Task: estimate the BEEF-vdW result for Sb incorporated on the Ta sublattice (Sb_Ta) (site 1 of 3) in TaSe2 (P-6m2) (1 out of 12) (remark: doubtful: it includes the strain energy of another functional's geometry).
Answer: substitution energy 3.28 eV

Task: estimate the MACE-MPA-0 (machine-learned potential) result for Cd incorporated on the Ti sublattice (Cd_Ti) in Ti3AlC (R-3m) (1 out of 21).
Answer: substitution energy 2.62 eV